{"formula": "Ru(0001)-p(2×2)-O (θ = 1/4, hcp sites)", "case": "surface Ru atom (bonded to O and 9 Ru, and to Sn of the adsorbate; 1.1 Å below the adsorbate-free surface's top heavy atom) beside intact adsorbed Sn(NMe2)4, adsorbed at an areal density of 0.99/nm²", "xc": "RPBE ΔSCF on r2SCAN+rVV10 geometries", "remark": "its lab check passed, but had no case like this; at best metastable, as a reacted form is lower; a bond of the surface opens", "core-level Ru 3d5/2 binding energy (from the Fermi level, calibrated to one measured line) [eV]": 279.98, "core-level Ru 3d5/2 binding-energy shift (relative to the substrate's own line) [eV]": -0.02}